Computed values

crystal & symmetry & method & result \\
\hline
triclinic ZnGa2Te3Se & P1 & r²SCAN+rVV10 & Zn 3d orbital occupancy per atom 10; VBM-referenced center of mass of the occupied Zn 3d partial DOS -6.93 eV; Ga 4s orbital occupancy per atom 1.1; VBM-referenced center of mass of the occupied Ga 4s partial DOS -7.08 eV; Ga 4p orbital occupancy per atom 1.9; Te 5s orbital occupancy per atom 1.7 \\
tetragonal Rh2AuGa2 & P4/mbm & r2SCAN & Rh 4d orbital occupancy per atom 8.5; centre of gravity of the occupied Rh 4d states with respect to the Fermi energy -2.39 eV; Au 5d orbital occupancy per atom 9.7; centre of gravity of the occupied Au 5d states with respect to the Fermi energy -4.53 eV; Ga 4s orbital occupancy per atom 1.1; centre of gravity of the occupied Ga 4s states with respect to the Fermi energy -7.47 eV \\
rhombohedral Ba2Pd6SiB & R-3m & r2SCAN & B 2p orbital occupancy per atom 2.6; centre of gravity of the occupied B 2p states with respect to the Fermi energy -3.73 eV \\
La4Rh2Ga & Cc & r2SCAN & La 5d orbital occupancy per atom 2.1; centre of gravity of the occupied La 5d states with respect to the Fermi energy -1.87 eV; La 4f orbital occupancy per atom 0.2; centre of gravity of the occupied La 4f states with respect to the Fermi energy -1.75 eV; Rh 4d orbital occupancy per atom 8.3; centre of gravity of the occupied Rh 4d states with respect to the Fermi energy -2.57 eV \\
AcNp2F11 & Ibam & r²SCAN+U & Ac 6d orbital occupancy per atom 0.8; VBM-referenced center of mass of the occupied Ac 6d partial DOS -4.04 eV; Ac 5f orbital occupancy per atom 0.3; VBM-referenced center of mass of the occupied Ac 5f partial DOS -3.44 eV; Np 6d orbital occupancy per atom 1.1; VBM-referenced center of mass of the occupied Np 6d partial DOS -4.29 eV \\
monoclinic C8H12N6NiO6 & P21/c & r²SCAN+rVV10 & Ni 3d orbital occupancy per atom 8.3; VBM-referenced center of mass of the occupied Ni 3d partial DOS -1.22 eV; C 2p orbital occupancy per atom 2.4; VBM-referenced center of mass of the occupied C 2p partial DOS -6.34 eV; O 2p orbital occupancy per atom 4.8; VBM-referenced center of mass of the occupied O 2p partial DOS -4.08 eV \\
orthorhombic Sc6PtAu5 & Immm & r2SCAN & Sc 3d orbital occupancy per atom 1.8; centre of gravity of the occupied Sc 3d states with respect to the Fermi energy -2.56 eV; Pt 5d orbital occupancy per atom 9.0; centre of gravity of the occupied Pt 5d states with respect to the Fermi energy -3.67 eV; Au 5d orbital occupancy per atom 9.6; centre of gravity of the occupied Au 5d states with respect to the Fermi energy -5.24 eV \\
tetragonal La2RhPd3Ge4 & P-4m2 & r2SCAN & La 5d orbital occupancy per atom 2.1; centre of gravity of the occupied La 5d states with respect to the Fermi energy -2.60 eV; La 4f orbital occupancy per atom 0.2; centre of gravity of the occupied La 4f states with respect to the Fermi energy -2.01 eV; Rh 4d orbital occupancy per atom 8.4; centre of gravity of the occupied Rh 4d states with respect to the Fermi energy -2.64 eV \\